Computed values

Calculations on neutral interstitial Li in fcc Li (36-atom cell, from the pure elements) with PET-MAD-S 1.6 (machine-learned potential) yield a formation energy of 0.84 eV.
Calculations on a neutral vacancy on the Al sublattice in Zr3Ta3Al2C4 in P-3m1, #164 (36-atom cell, from the pure elements) with PET-OMAD-S (machine-learned potential) yield a formation energy of 2.57 eV.
Calculations on a neutral vacancy on the Al sublattice in MgAlB4 in Immm, #71 (24-atom cell, from the pure elements) with LDA (remark: doubtful: it includes the strain energy of another functional's geometry) yield a formation energy of 2.33 eV.
With optB88-vdW, we obtain for neutral interstitial H in Sn2S2SeTe in P3m1, #156 (36-atom cell, from the pure elements) a formation energy of 0.19 eV.